compound  space group  system  theory  result
BaNb₇O₉  No. 123  neutral O vacancy defect, site 1c at 0.5 0.5 0, O-rich  DFT (r2SCAN)  unrelaxed formation energy 5.61 eV; change of net moment 0.0 μB
Ca₄In₂O  No. 141  neutral Ca vacancy defect, site 8e at 0 0.25 0.13, Ca-rich  DFT (r2SCAN)  unrelaxed formation energy 1.52 eV